Simulation summary

r²SCANh run on CdMoF₆ (space group R3̄) finished: calculated energy band gap = 1.73 eV
HSE06+D3 run on C₆Br₆ (space group P2₁/c), (100)-plane biaxial strain: +1.5%, cell clamped out of plane finished: calculated energy band gap = 3.63 eV
SOGGA11 run on Pd₄AuCuSn₂ (space group Pmmm), biaxial ε_∥ = -1.5%, (001) plane finished: calculated energy band gap = 0.00 eV
DD-RSH-CAM run on B₆NP₅ (space group Pmm2), biaxial ε_∥ = +3%, (001) plane finished: calculated energy band gap = 1.54 eV
LDA (VWN) run on TlSnBi (space group R3m) finished: calculated energy band gap = 0.00 eV
PBEsol run on Sr₆TaO₈ (space group Fm3̄m), biaxial ε_∥ = -1%, (001) plane finished: calculated energy band gap = 0.00 eV
r2SCAN run on Ti₂CoPd₂Si₄ (space group P3̄m1), uniaxial strain ∥ [112̄0]: +0.8% finished: calculated energy band gap = 0.00 eV
HSE06 run on Mg₃Lu₄Al (space group P4/mmm), biaxial ε_∥ = +1.2%, (001) plane finished: calculated energy band gap = 0.00 eV
r²SCAN+SOC run on CsBiSSe (space group R3m), biaxial ε_∥ = +1.6%, (0001) plane finished: calculated energy band gap = 0.83 eV
HSE06 run on MgCd₃Se₃Te (space group P3m1), at the lattice parameters of MgZn₃Se₃Te finished: calculated energy band gap = 1.43 eV
HSE06 run on Cd₂SiO₄ (space group I4/mmm), at the lattice parameters of Ca₂SiO₄ finished: calculated energy band gap = 2.28 eV
HSE12s run on SrPb₂Te₃ (space group P3̄m1) finished: calculated energy band gap = 1.67 eV
PBEsol run on K₃Ag₂AuAs₂ (space group P1) finished: calculated energy band gap = 0.88 eV
B1WC run on C₆H₈Al₂O₄ (space group P1̄), uniaxial strain ∥ [001]: +2% finished: calculated energy band gap = 3.85 eV
HISS run on UCu₂P₂O₁₀ (space group C2/m) finished: calculated energy band gap = 4.95 eV
rev-vdW-DF2 run on YPt₂B₂C (space group I4/mmm), uniaxial strain ∥ [001]: -1% finished: calculated energy band gap = 0.00 eV; vs experimental value: unstrained YPt2B2C (LuNi2B2C type, I4/mmm): band gap 0 eV (a metal, no gap)
PBEsol run on ZrSnPt₂S₈ (space group C2/m), at the lattice parameters of TiSnPt₂S₈ finished: calculated energy band gap = 0.37 eV
SCAN0 run on Ba₂HfOS₃ (space group Immm), biaxial ε_∥ = -0.5%, (001) plane finished: calculated energy band gap = 3.48 eV
LDA+U run on ScP (space group P63/mmc) finished: calculated energy band gap = 0.00 eV; vs experimental value: ScP (Fm-3m): band gap 1.1 eV (p to d gap)
HSE06 run on Y₂CoCu (space group P4/mmm) (remark: not the ground state) finished: calculated energy band gap = 0.00 eV
HSE06 run on Mg₂Zn₃SSe₄ (space group R3m), biaxial ε_∥ = -3%, (101̄0) plane finished: calculated energy band gap = 2.69 eV
HSE06 run on SnPtS₄ (space group P4̄m2) finished: calculated energy band gap = 2.27 eV
r²SCAN+rVV10 run on Ge3Se2S (space group Amm2), -0.8% biaxial strain in the (001) plane finished: calculated energy band gap = 0.00 eV
HSE06 run on Pb₃Mg₃SSe₅ (space group P3m1), +3% [0001]/[11̄00] shear strain finished: calculated energy band gap = 0.93 eV